Calculated properties

Crystal	Space group	System	Method	Result	lab value
Ni2SnAs	Pmmn, #59	Cd dopant on a Sn site (Cd(Sn)), 1 in 8	r²SCAN	a 3.748 Å; unit-cell edge length b 5.041 Å; unit-cell parameter c 6.515 Å; average distance from the dopant site to its 6 nearest neighbors 2.692 Å; volume change per atom -0.130 %	-
LaGe2NbO8	I-4, #82	Sr dopant on a La site (Sr(La)), 1 in 4	r²SCAN	a 4.927 Å; unit-cell parameter c 11.22 Å; average distance from the dopant site to its 8 nearest neighbors 2.468 Å; volume change per atom -0.043 %	-
Y4ZnAl3	P4/mmm, #123	-	r²SCAN	a 3.549 Å; unit-cell parameter c 14.74 Å	-
TiTaC2	R-3m, #166	Mo dopant on a Ti site (Mo(Ti)) (site 2 of 3), 8.33% Mo	r²SCAN	a 3.115 Å; unit-cell parameter c 60.81 Å; average distance from the dopant site to its 6 nearest neighbors 2.189 Å; volume change per atom -0.088 %	-
La6GeSe5	C2/m, #12	S dopant on a Se site (S(Se)) (site 3 of 3), 1 in 15	r²SCAN	a 7.514 Å; unit-cell edge length b 13.02 Å; unit-cell parameter c 7.510 Å; average distance from the dopant site to its 6 nearest neighbors 3.022 Å; volume change per atom -0.555 %	-
VGe2	P6222	-	r²SCAN	a 4.778 Å; unit-cell parameter c 6.562 Å; volumetric mass density 7.534 g/cm³; mean nearest-neighbour distance 2.584 Å; separation of the closest pair of atoms 2.583 Å	a = 4.806, c = 6.634 Å (C40 (CrSi2 type), metastable, synthesized at high pressure, X-ray powder diffraction)
delta′-dititanium nitride	-	Si dopant on a Ti site (Si(Ti)), 2.78% Si	r²SCAN	a 4.123 Å; unit-cell parameter c 8.800 Å; average distance from the dopant site to its 3 nearest neighbors 1.960 Å; volume change per atom -0.900 %	-
ZnTeMoO6	P21212	V substituting for Mo, 1 in 4	r2SCAN+D3(BJ)	a 5.002 Å; unit-cell edge length b 5.193 Å; unit-cell parameter c 8.813 Å; average distance from the dopant site to its 4 nearest neighbors 1.748 Å; volume change per atom -1.598 %	-